{"compound": "CsAgI2", "space_group": "P4/nmm, tetragonal", "system": "cell parameters taken from CsAgBr2", "method": "r²SCAN", "lowest ω_opt(Γ) (< 0 if imaginary) [cm^-1]": 23.81, "direction-averaged optical dielectric constant": 4.216, "mean long-wavelength refractive index": 2.053, "birefringence n∥ − n⊥ relative to the optic axis": -0.022}
{"compound": "Ta2Sn", "space_group": "P63/mmc, hexagonal", "method": "HSE", "lowest ω_opt(Γ) (< 0 if imaginary) [cm^-1]": -81.73}
{"compound": "CaAg2Te2", "space_group": "P-3m1, trigonal", "method": "PET-OMAD-S+D3(BJ) (machine-learned potential)", "lowest ω_opt(Γ) (< 0 if imaginary) [cm^-1]": 48.55}
{"compound": "columbite titanium dioxide", "method": "GGA-PBEsol", "lowest ω_opt(Γ) (< 0 if imaginary) [cm^-1]": 145.1, "direction-averaged optical dielectric constant": 7.439, "mean long-wavelength refractive index": 2.728, "measured": "TiO2 (phase not stated): refractive index 2.555 (single crystal, at 690.7 nm, 298 K); TiO2 (rutile, P42/mnm): electronic permittivity 7 (single crystal, direction not clearly stated)"}
{"compound": "InGa3As3Sb", "space_group": "Pm", "method": "optPBE-vdW", "lowest ω_opt(Γ) (< 0 if imaginary) [cm^-1]": 39.52}
{"compound": "ordered In0.75Al0.25Sb0.625As0.375", "space_group": "Cm, monoclinic", "method": "r²SCAN", "lowest ω_opt(Γ) (< 0 if imaginary) [cm^-1]": 34.06}
{"compound": "AgCs2AlF6", "space_group": "Fm-3m, cubic", "method": "r²SCAN", "lowest ω_opt(Γ) (< 0 if imaginary) [cm^-1]": 79.05, "isotropic average of the lattice thermal conductivity tensor at 300 K [W m-1 K-1]": 1.873, "orientation-averaged phonon thermal conductivity at 300 K for isotopically pure material [W m-1 K-1]": 1.874}
{"compound": "HfSnS2Se2", "space_group": "Cm, monoclinic", "system": "[001] axis strained by -4.5%, remaining dimensions unchanged", "method": "rVV10", "lowest ω_opt(Γ) (< 0 if imaginary) [cm^-1]": 47.95}
{"compound": "BaTeSe2", "space_group": "P4mm, tetragonal", "system": "under biaxial strain of -2% in the (001) plane", "method": "GGA-PBEsol", "lowest ω_opt(Γ) (< 0 if imaginary) [cm^-1]": 35.58}
{"compound": "ordered Al0.6Ga0.4Sb0.4As0.6", "space_group": "Cm, monoclinic", "system": "under biaxial strain of +0.5% in the (001) plane", "method": "HSE", "lowest ω_opt(Γ) (< 0 if imaginary) [cm^-1]": 57.92}
{"compound": "V6C5", "space_group": "C2/m, monoclinic", "system": "cell parameters taken from Nb6C5", "method": "r²SCAN", "lowest ω_opt(Γ) (< 0 if imaginary) [cm^-1]": 143.1}
{"compound": "Ti2WCu", "space_group": "Fm-3m, cubic", "method": "GGA-PBEsol", "lowest ω_opt(Γ) (< 0 if imaginary) [cm^-1]": 169.2, "total EPC strength λ": 0.315, "electron mean free path (EMFP) at 300 K [nm]": 5.920}
{"compound": "Sn6STe5", "space_group": "P-3m1, trigonal", "system": "under biaxial strain of -4.5% in the (10-10) plane", "method": "GGA-PBEsol", "remark": "doubtful: differences from other cells or methods may come from unequal k-meshes, smearings or other settings", "lowest ω_opt(Γ) (< 0 if imaginary) [cm^-1]": 13.53}
{"compound": "VTi2W3", "space_group": "P4/mmm", "method": "r²SCAN", "lowest ω_opt(Γ) (< 0 if imaginary) [cm^-1]": 43.24}
{"compound": "TiAgAl3", "space_group": "P3m1, trigonal", "method": "EAM (force field)", "lowest ω_opt(Γ) (< 0 if imaginary) [cm^-1]": 67.57}
{"compound": "orthorhombic potassium niobate", "method": "GGA-PBEsol", "lowest ω_opt(Γ) (< 0 if imaginary) [cm^-1]": -47.25, "direction-averaged optical dielectric constant": 5.550, "mean long-wavelength refractive index": 2.356, "measured": "electronic permittivity 4.5 (single crystal, at 1060 nm, square of refractive index at 1.06 um), refractive index 2.33 (at 633 nm)"}
{"compound": "NaZnAsO4", "space_group": "I-4", "system": "+2% uniaxial strain along [100]", "method": "GGA-PBEsol", "lowest ω_opt(Γ) (< 0 if imaginary) [cm^-1]": 104.1, "direction-averaged optical dielectric constant": 2.968, "mean long-wavelength refractive index": 1.723}
{"compound": "MgNiCuZn", "space_group": "F-43m, cubic", "system": "under an applied pressure of 5 GPa", "method": "PET-OMat-S (machine-learned potential)", "lowest ω_opt(Γ) (< 0 if imaginary) [cm^-1]": 144.8}
{"compound": "Y4C2SbAs", "space_group": "P-6m2, hexagonal", "method": "GGA-PBEsol", "lowest ω_opt(Γ) (< 0 if imaginary) [cm^-1]": 62.50}
{"compound": "Nb2ZnCl6", "space_group": "C2/m, monoclinic", "method": "rVV10", "lowest ω_opt(Γ) (< 0 if imaginary) [cm^-1]": 71.48}
{"compound": "Fr6Se2IBr", "space_group": "P-6m2", "system": "+1% biaxial strain in the (0001) plane", "method": "r²SCAN", "lowest ω_opt(Γ) (< 0 if imaginary) [cm^-1]": -28.91, "direction-averaged optical dielectric constant": 3.134, "mean long-wavelength refractive index": 1.770}
{"compound": "TiNbF6", "space_group": "Fm-3m, cubic", "method": "r²SCAN", "remark": "doubtful: the run may have ended in a false, metastable or unconverged electronic or spin state", "lowest ω_opt(Γ) (< 0 if imaginary) [cm^-1]": -1119}
{"compound": "B3AlP3Sb", "space_group": "Cm, monoclinic", "method": "GGA-PBEsol", "lowest ω_opt(Γ) (< 0 if imaginary) [cm^-1]": 97.19}
{"compound": "chalcopyrite cadmium tin arsenide", "space_group": "I-42d, tetragonal", "system": "under biaxial strain of -0.8% in the (110) plane", "method": "r²SCAN", "lowest ω_opt(Γ) (< 0 if imaginary) [cm^-1]": 43.28}